At the EAM (force field) level, PtAgCuTa in Pmmm shows a lowest zone-center optical phonon frequency (negative if imaginary) of 28.96 cm⁻¹.